Calculated properties

Calculations on an isolated [2-1-10] nanowire with a diameter of 1.21 nm, made of MoP (molybdenum phosphide) in P-6m2 (26 atoms per repeat, as Mo13P13) with r²SCAN (remark: magnetic here, unlike the bulk, perhaps spuriously; functionals differ widely on its moments; another spin state competes; another spin state is nearly tied, and may conduct very differently) yield a largest atomic magnetic moment of 1.02 μB, a lowest atomic magnetic moment (negative if opposed to the largest) of -0.04 μB and a net sum of the atomic magnetic moments (per 26-atom cell) of 4.71 μB.
Calculations on Se substituting for As at the As core of a 90° Shockley partial in GaAs (gallium arsenide) in F-43m (Burgers vector 1/6⟨112⟩, line along ⟨110⟩, glide plane (111), core structure: glide set, with the double-period reconstruction, one defect per 16.0 Å of line) with r²SCAN yield a distance from Se to its nearest atom (at the core, charge -1) of 2.42 Å, a Löwdin charge of Se (at the core, charge -1) of -0.10 e, a distance of its best site from the core's centre (charge -1) of 0.8 Å and an excess Voronoi volume of its best site in the clean core (charge -1) of 2.9 %.
Calculations on Nb solute in NiSi₂ (nickel disilicide) in Fm-3m (rich limits set by the pure elements or spontaneous vacancies, ignoring other compounds) with RPBE on r2SCAN geometries (remark: not checked against measurements; this route is in doubt) yield an equilibrium activation energy of diffusion as an interstitial, from its most stable site (Ni-rich) of 4.85 eV and an equilibrium activation energy of diffusion as an interstitial, from its most stable site (Si-rich) of 4.85 eV.
Calculations on gaseous Cr(hmds)2(tmeda) (from the crystal with space group C2/c, 4 formula units per primitive cell) with rev-vdW-DF2 yield a dipole moment of 8.27 D and a mean Cr-N bond length of 2.164 Å.
With LDA, we obtain for perovskite BaTiO₃ with 4 K for Ba and 4 Ta for Ti per 8 formula units (one quasi-random cell, stress-free, space group Cc, pseudocubic axes a ≤ b ≤ c) (remark: the same calculation in PBEsol on the r2SCAN+rVV10 structure missed its lab check) an optical permittivity along a of 5.76, an optical permittivity along b of 5.65 and an optical permittivity along c of 5.65.
Calculations on Nb on Hf's site in monoclinic HfO2 in P21/c (in its lowest form at each charge) with r²SCAN (remark: not checked against measurements) yield a lowest principal value of the elastic dipole (positive if it expands the crystal) (charge +1, Fermi level at the valence band top) of -7.7 eV, a middle principal value of the elastic dipole (positive if it expands the crystal) (charge +1, Fermi level at the valence band top) of -3.8 eV and a highest principal value of the elastic dipole (positive if it expands the crystal) (charge +1, Fermi level at the valence band top) of -2.3 eV.
With TASK, we obtain for Pt on Si's site near the interface of pseudomorphic Si0.75Ge0.25 on Si(001) (1.9 Å into the Si from interface 1, at a site bonded to 4 Si) (remark: one site in one model; shallow levels aren't counted) a stable charge with the Fermi level at the VBM of Si0.75Ge0.25 of 0.00 e and a stable charge with the Fermi level at the CBM of Si0.75Ge0.25 of -1 e.
With r2SCAN+rVV10 on r2SCAN geometries, we obtain for the recoil ejection of Al from the surface of Cl-modified Al(110) (6.7 Cl nm⁻² added to the bare surface) (kick along the outward normal to the Al atom, which has 7 Al-Al and 2 Al-Cl bonds to the surface and lies 2.08 Å below the highest atom, 0.90 nm² cell at 0 K) (remark: the same calculation in r2SCAN missed its lab check on differences between elements' cohesive energies) a frozen-atom removal energy (to take neutral Al far away with every atom frozen) of 4.41 eV.
With r2SCAN+rVV10 on rev-vdW-DF2 geometries, we obtain for an ordered monolayer of the phosphonic acid C12H27O3P (R-PO(OH)2 → RPO3H* + H*, R = dodecyl, H* on a surface anion) on bare tetragonal SrTiO3(001), SrO-ended (4.95 molecules per nm², 3 per cell) (remark: this kind of calculation missed its lab check; such changes were mostly too negative) a change in work function on coating (the step in the vacuum level, with no band bending) of 1.91 eV.
With r2SCAN+rVV10, we obtain for Li+Hf co-substituted rocksalt AlN (cation-site fractions: 8.33% Li, 16.7% Hf) (stress-free, one quasi-random Al36Hf8Li4N48 cell) a volume per cation site of 18.11 Å³.
With RPBE//r2SCAN+rVV10, we obtain for the reaction Ga(SCH3)* + CH3SH(g) → Ga(SCH3)2* + H* (on O) at a top Ga atom (originally bonded to 3 O) on unmodified β-Ga₂O₃(010) surface (1.37 nm² cell) (remark: not checked against measurements; a state may be metastable; the surface is metastable, as it has a lower form) a reaction energy of the ligand's uptake of -1.42 eV.
With HSE06, we obtain for a Rh substitutional on Si in 4H-silicon carbide (4H polytype, charge 0, spin 1/2, on the hexagonal site of Si, about Cs symmetry, nucleus: Si with 4 C at 1.86 to 1.88 Å, 3.12 Å from the atom with the most spin) (remark: the isotropic part lacks core polarization) a principal ²⁹Si hyperfine value (smallest in size) of -16.4 MHz, a principal ²⁹Si hyperfine value (middle in size) of -17.2 MHz and a principal ²⁹Si hyperfine value (largest in size) of -21.4 MHz.
With r2SCAN ΔSCF on r2SCAN+rVV10 geometries, we obtain for a surface Cl atom (bonded to Zn of the adsorbate; 0.8 Å below the adsorbate-free surface's top heavy atom) beside reacted ZnEt2 (split into C2H5ClZn (with Cl from the slab, on Cl) and C2H5 (on Ge)) on dimerized (100) surface of Si₀.₅Ge₀.₅ with (2×1) periodicity and one chlorine atom adsorbed on each dimer atom (coverage 0.82 per nm²) (remark: its lab check passed, but had no case like this; one random arrangement of the alloy; other products may be lower) a core-level Cl 2p3/2 binding energy (from the vacuum level of the adsorbate-free surface, calibrated to one measured line) of 203.97 eV.
Calculations on the reaction Rh(cyclo[CCH2CH2CHCHCH2CH2CH])(acac)* → Rh(acac)* + cyclo[CCH2CH2CHCHCH2CH2CH]* on Rh(211) (acac: acetylacetonate) with harmonic transition-state theory on r2SCAN+rVV10//rev-vdW-DF2 (remark: the same calculation in rev-vdW-DF2 missed its lab check on barriers; the slab's lower magnetic state isn't used) yield a log10 of the backward rate constant in s⁻¹ (300 °C, per site at unit coverages) of 8.3.
With PBEsol, we obtain for the band of the C-C stretch of CH bonded to two C and Pt (mixed with the scissor of CH2 bonded to C and Ir; the lower in wavenumber of 2 such; one mode per cell) at the reacting site after the step Pt(MeCp)Me3 → C9H15Pt* + H* (Pt(MeCp)Me3 dissociates at a C-H bond of the ring's methyl) on p(2×2)-O on Ir(111) at a quarter monolayer in fcc hollows (1.0 nm² cell) (remark: the product may have lower forms) a mean length of the stretching bonds of 1.414 Å.
Calculations on Li-doped tetragonal (P42/nmc) HfO₂ with Li on 6.25% of cation sites and compensating vacancies on 4.69% of O sites (stress-free, one quasi-random Hf30Li2O61 cell) with LDA (remark: not checked against measurements; the tetragonal cell is distorted, and is tetragonal only on average) yield a mean optical permittivity of 4.97.
Calculations on the reaction Y(CH3)2* + F* + CH4(g) → Y(CH3)3* + HF(g) at the added Y atom (originally bonded to 6 F) on (010) YF₃ with one additional YF₃ unit (1.66 nm² cell) with RPBE//r2SCAN+rVV10 (remark: not checked against measurements) yield a reaction energy of the ligand's uptake of 3.27 eV.
With r²SCAN, we obtain for a Zn atom (neighbours O at 1.89, 1.92, 2.01 and 2.04 Å; nearest metal Zn at 3.01 Å; 2.33 Å from the defect) at interstitial H (charge +1; as a hydroxyl; nearest metals Zn at 2.3 Å, Zn at 2.4 Å, Ga at 2.5 Å, Zn at 2.5 Å and Zn at 2.5 Å) in a-Ga-Zn-O (cation ratio Ga:Zn = 1:2) (remark: such values missed their lab check; a learned potential made the glass) a quadrupole coupling C_Q of ⁶⁷Zn of -20.4 MHz and a field-gradient asymmetry η of 0.55.
With rev-vdW-DF2 with HSE06 band edges, we obtain for a Ce substitutional on Si in ordered Ge₀.₂₅Si₀.₇₅ in P-4m2 (an ordered alloy, on the 2g site with 2 Si + 2 Ge neighbours at a mean 2.38 Å, with the pure elements as reservoirs) (remark: not converged with the cell's size; not checked against measurements) a formation energy with Fermi level in mid gap of 2.38 eV and a most stable charge with Fermi level in mid gap of -1 e.
With r2SCAN ΔSCF on HSE06 geometries, we obtain for an added F atom (bonded to 1 Al at 1.74 Å; 2.1 Å into the amorphous Al2O3 from the interface) at an As dangling bond (backed by two Ga and one In) with added F (charge 0; 0.3 Å into the amorphous Al2O3 from the interface) in a stack of Al₂O₃-covered In₀.₅Ga₀.₅As(110) (remark: atoms' shifts narrowly missed their lab check; one small model of the interface; the alloy is an ordered stand-in; the passivant doesn't stay bonded at the defect; the defect has rebonded away from its first site) a core-level F 1s binding energy (from the valence band maximum of In0.5Ga0.5As, calibrated to one measured line) of 685.06 eV.
With PBEsol ΔSCF on r2SCAN+rVV10 geometries, we obtain for a C atom (bonded to 2 C and N) of intact adsorbed aniline on clean Si(111) 2×2, adatom/rest-atom reconstructed (coverage 0.65 per nm²) (remark: not checked against measurements; the real surface's full reconstruction is left out) a core-level C 1s binding-energy shift (relative to C bonded to N and 2 C in gaseous aniline) of -1.25 eV.
With rev-vdW-DF2//r2SCAN+rVV10, we obtain for the reaction H2(g) + CH3* → H* + CH4(g) (exchange with a surface group; the molecule's H atom bonds to the surface group's C atom, and the rest of the molecule stays on the surface) at a surface In atom at the trench's edge on InAs (001) (beta2(2x4) reconstruction, otherwise clean) (a neighbouring As bears H, 2.96 nm² cell) (remark: not checked against measurements) an adsorption energy before reaction (negative if bound) of -0.06 eV, a reaction energy (from the separated reactants to the separated products) of 0.06 eV, a reaction energy (from the separated reactants to the separated products, at the best site found) of -0.33 eV, a reaction energy (from the separated reactants to the adsorbed products, before desorption) of -0.13 eV and a desorption energy of the gaseous product of 0.19 eV.
Calculations on a CH₃ adlayer on Al-terminated tetragonal D0₂₃ ZrAl₃(110) (1.47 nm² cell) with r2SCAN+rVV10//rev-vdW-DF2 (remark: not checked against measurements; the surface itself rearranges) yield a mean adsorption energy per adsorbate (negative if bound) (6.8 per nm²) of -1.90 eV and a mean adsorption energy per adsorbate (negative if bound) (10.2 per nm²) of -1.75 eV.
Calculations on a vacant Zr site in zircon (ZrSiO₄) (net spin 0 μB at charge 0 and 1 μB at charge -1, in a metastable form at charge -1) with HSE06 (remark: one charge is never the lowest (negative U)) yield a transition level above valence band (0/-1) of 2.16 eV and a transition level below conduction band (0/-1) of 4.30 eV.
Calculations on the aqueous conversion of [Zr(C2H3O2)2(H2O)4]²⁺ (dodecahedral, singlet, ligand bound by 4 carboxyl O) to [Zr(C2H3O2)2(H2O)5]²⁺ (tricapped trigonal prismatic, singlet, ligand bound by 4 carboxyl O) (balanced by liquid water; ligand, in any protonation state: acetate) with ωB97M-V/SMD//B3LYP-D4 with no outer waters (remark: not checked against measurements) yield a standard Gibbs energy change at 25 °C of 14.7 kJ/mol.
With DD-PBE0 on HSE06 geometries, we obtain for a Mn substitutional on Ti in anatase titanium dioxide in I4₁/amd (charge +1, spin 2, about Cs symmetry, nucleus: O with 3 Ti at 1.92 to 2.00 Å, 4.27 Å from the atom with the most spin, mean of 2 alike) (remark: a lower, rearranged state exists; a state with opposed spins is lower; the ground state is unsure) an isotropic ¹⁷O hyperfine coupling a of -1.91 MHz, an axial ¹⁷O hyperfine coupling b (A∥ = a + 2b) of -1.84 MHz, a quadrupole coupling eQVzz/h of ¹⁷O of -1.09 MHz and a net spin on the atom (in its Voronoi cell) of 0.041 electrons.
Calculations on one impact of a neutral 25 eV He atom on bare W(100) (incident along the normal, on a line that passes 1.21 Å from W at the top and 1.58 Å from W at the top, slab at 0 K, depths below the host's highest atom, negative above it) with r2SCAN molecular dynamics (remark: one trajectory, not a mean) yield a gain in potential energy (at 340.9 fs) of 12.37 eV.
Calculations on initially adsorbate-free hexagonal La₂O₃(0001) bearing 7.5 adsorbed HCl per nm² (1.20 nm² cell) with r2SCAN+rVV10 (remark: a rebuilt layer, which a real surface needn't reach; from a provisional projection) yield a mean ICOHP of the intact back bonds to O before the modification (surface La bonded to 1 Cl of the added atoms) of -3.56 eV and a mean ICOHP of the intact back bonds to O after the modification (surface La bonded to 1 Cl of the added atoms) of -3.44 eV.
Calculations on an O atom (bonded to 1 In and 2 Ga; 2.96 Å from the defect) at an O vacancy (charge 0; the missing O was bonded to 1 In, 1 Ga and 1 Zn; nearest metals Zn at 1.5 Å, In at 1.6 Å, Ga at 2.6 Å, Ga at 3.3 Å and In at 3.7 Å) in amorphous phase of InGaZnO₄ (3 K/ps quench) with r²SCAN (remark: such values missed their lab check; a learned potential made the glass; the sign means little, as η is near 1) yield a quadrupole coupling C_Q of ¹⁷O of -4.32 MHz and a field-gradient asymmetry η of 0.91.
With rev-vdW-DF2, we obtain for Ru(dmbd)(CO)3 adsorbed on Al-terminated RuAl(100) precovered with 22.3 Ru per nm² (1.61 nm² cell, dmbd: 2,3-dimethylbutadiene) (remark: this method missed its lab check on clean surfaces; an adsorbed state may be short-lived; it may split as it lands; the search may have missed a lower arrangement of the layer; it binds differently on the clean surface) a change in adsorption energy from the clean surface (positive if weaker) of -4.15 eV.
Calculations on the Zr–Hf complex (Zr_Si–Hf_Si) in α-quartz silica in P3₂21 (charge -1, spin 1/2, about C1 symmetry, nucleus: O with 1 Si at 1.58 Å and 1 Hf at 1.95 Å, 3.7 Å from the atom with the most spin) with HSE06 (remark: a lower, rearranged state exists) yield a principal ¹⁷O hyperfine value (smallest in size) of -21.2 MHz, a principal ¹⁷O hyperfine value (middle in size) of -22.2 MHz, a principal ¹⁷O hyperfine value (largest in size) of -29.9 MHz and a core-polarization part of the isotropic ¹⁷O hyperfine coupling of 1.46 MHz.
Calculations on an N atom (bonded to 5 Ti at 2.03 to 2.20 Å; 2.9 Å from the defect's centre; in the electrode's outer plane) at O on N's site (in the electrode's outer plane) in a stack of monoclinic ZrO₂(010) sandwiched between TiN(001) electrodes with PBEsol ΔSCF on r2SCAN geometries (remark: atoms' shifts narrowly missed their lab check; one small model of the interface; the stack has a lower, rebuilt form; the stack's own moments are left out) yield a core-level N 1s binding energy (from the Fermi level, calibrated to one measured line) of 396.79 eV, a core-level N 1s binding-energy shift (relative to the mean line inside the electrode without the defect) of -0.47 eV, an initial-state part of the N 1s shift (relative to the mean line inside the electrode without the defect) of -0.42 eV and a final-state (screening) part of the N 1s shift (relative to the mean line inside the electrode without the defect) of -0.05 eV.